DFT results

According to PBEsol, tetragonal VNbO₄(100) surface (I4̄m2) (3.9 Å film) has a N(E) within ~0.2 eV of EF of 0.470 states/eV per atom, a DOS spin polarization near EF of 79.40 % and a largest local spin magnetic moment μ_spin of 1.374 μB.
At the PBE level, orthorhombic PdNiGeSi(010) surface (Pmc2₁) (18.2 Å film) shows a N(E) within ~0.2 eV of EF of 0.389 states/eV per atom.
According to AM05, a (100) film of TiNbO4 (about 10 Å thick ({110} on the underlying tetragonal axes), with S for the outermost O) has a N(E) within ~0.2 eV of EF of 0.523 states/eV per atom, a DOS spin polarization near EF of 13.27 % and a largest local spin magnetic moment μ_spin of 0.493 μB.
According to PBE, hcp iridium(101̄0) surface (P6₃/mmc) (7.1 Å film) has a N(E) within ~0.2 eV of EF of 1.438 states/eV per atom.
According to PBEsol, tetragonal Zr₂Rh(101) surface (I4/mcm) (4.2 Å film) has a N(E) within ~0.2 eV of EF of 1.242 states/eV per atom.
At the PBE level, orthorhombic TiRuO₄ (Cmmm) shows a N(E) within ~0.2 eV of EF of 0.550 states/eV per atom, a DOS spin polarization near EF of -39.68 % and a largest local spin magnetic moment μ_spin of 0.794 μB.
At the PBEsol level, C14 Laves phase BaMg₂(101̄0) surface (5.7 Å film) shows a N(E) within ~0.2 eV of EF of 1.086 states/eV per atom.
At the PBEsol level, rhombohedral Ti₂CN(101̄0) surface (R3̄m) (5.2 Å film) shows a N(E) within ~0.2 eV of EF of 0.653 states/eV per atom.